Calculated properties

Crystal	Symmetry	Theory	Remark	Result	experiment
La2Sb	I4/mmm	r2SCAN+rVV10	the magnetic order is undecided	magnetic moment 0.3 μ_B/atom	-
NaPbOCl	P4/nmm	HSE	-	computed minimum vertical gap between the valence and conduction bands 3.42 eV	-
zirconium trisulfide	P21/m	HSE	-	computed minimum vertical gap between the valence and conduction bands 2.06 eV	smallest direct gap = 2.57 eV (ZrSe3 type, single crystal, E perpendicular to b, optical absorption)
pyrite-type MgSe2	-	r²SCAN	-	mean atomic volume 23 Å^3/atom	-
silver orthosilicate	P42/n	r²SCAN	-	hole effective mass in the heaviest direction 1.73 m_0; energy separation to the next band at the valence band maximum 0.00 eV; smallest vertical gap to the next band up among states near the conduction band edge 0.79 eV; minimum VB1–VB2 splitting over states near the VBM 0.00 eV; abs(Ec↑ − Ec↓) 0.00 eV; depth of the highest opposite-spin valence state below the valence band maximum 0.00 eV	-
Na4HgAs2	R-3m	r2SCAN+rVV10	-	heat of formation -0.5 eV/atom	-
Th4Ge3	Pm-3m	r²SCAN	-	density 8.82 g/cc; decomposition energy ΔEd (compound minus competing phases) 190 meV per atom; cohesion energy 5.66 eV/atom; DOS(EF) 0.55 per eV per atom	-
TlSmO2	R-3m	r²SCAN	-	density 8.96 g/cc; decomposition energy ΔEd (compound minus competing phases) 106 meV per atom	-
CsKTe3	Imm2	an independent-particle absorption spectrum (r2SCAN+rVV10, shifted to HSE06's gap)	-	computed energy of the absorption threshold above the fundamental gap 0.64 eV	-
KTi3Bi3Te	Fmm2	r²SCAN	-	computed electronic band gap 0.0 eV	-
zirconium tetrachloride	Pca21	HSE06+D3	-	computed electronic band gap 4.9 eV	-
Cu2ZnSiTe4	Pmn21	HSE06 with spin-orbit coupling	-	ΔEg (smallest vertical gap minus band gap, HSE06 with SOC) 0.05 eV; HSE06 band gap reduction due to spin-orbit coupling 0.19 eV	-